Computed values

According to HISS, Hf4Ge4Se3S (space group I4mm) has an enthalpy of mixing ΔH_mix from the P4/nmm end members HfGeSe and HfGeS of 9.744 meV per atom.